DFT results

| Crystal | Symmetry | Case | Functional | Remark | Calculated band gap [eV] | measured |
|---|---|---|---|---|---|---|
| SnSi4C5 | I-4, #82 | - | HSE06 | - | 2.5 | - |
| Sn2Pb3SeTe4 | I4mm, #107 | at p = 6 GPa | HSE06 | doubtful: the gap is so narrow that the bands may be crossed or inverted | 0.1 | - |
| In4GeSb2Se | I-42m, #121 | - | HSE06 | - | 0.2 | - |
| Al4Sb3N | Cm | - | HISS | - | 0.0 | - |
| AlInPSb | Pmc21, #26 | - | MS1 | - | 0.8 | - |
| Zr2S | P63/mmc, #194 | - | HSE06 | - | 0.0 | - |
| Al2Ga3In3Sb8 | R3m, #160 | - | LDA | - | 0.0 | - |
| ZrMoS4 | Pm | +3% biaxial strain in the (001) plane | r²SCAN | - | 0.0 | - |
| Li2RbCsI4 | Imm2, #44 | - | PBEsol | - | 3.6 | - |
| HfGeO4 | Pmmm, #47 | - | r2SCAN0 | - | 4.2 | - |
| Sn2AuInAg2 | P-4m2, #115 | - | r²SCAN | - | 0.0 | - |
| GaInB2N4 | I-42m, #121 | biaxially strained by +1.6% in the (110) plane, cell otherwise fixed | r²SCAN | - | 2.1 | - |
| TiV2Ru | F-43m | - | HISS | - | 0.0 | - |
| Ta2Si | I4/mcm | +1.2% biaxial strain in the (110) plane | r²SCAN | - | 0.0 | unstrained Ta2Si (I4/mcm): band gap 0 eV (metallic, no gap) |
| AlGaN2 | R-3m, #166 | - | GLLB-SC | - | 4.3 | - |
| Zn5S2SeTe2 | R3m | - | PBEsol | - | 0.3 | - |